DFT results

| Compound | Symmetry | Theory | Formation energy [eV per atom] | measured |
|---|---|---|---|---|
| CaAl2Si2O7(OH)2·H2O | Pna21 | r2SCAN meta-GGA | -2.6 | CaAl2Si2O7(OH)2(H2O) (lawsonite, Cmcm): formation enthalpy = -4859 kJ/mol (298 K) |